Formula & Symmetry & Case & Functional & Remark & A_iso(¹⁷⁷Hf) [MHz] & ¹⁷⁷Hf dipolar HFC A_dip (A∥ = A_iso + 2A_dip) [MHz] \\
\hline
monoclinic HfO2 & P21/c & Rh on Hf's site, charge -2, spin 1/2, about C1 symmetry, nucleus: Hf with 7 O at 1.98 to 2.25 Å, 3.25 Å from the atom with the most spin & DD-PBE0 on HSE06 geometries & hardly checked against measurements for such a metal; the isotropic part lacks core polarization & -3.26 & -0.18 \\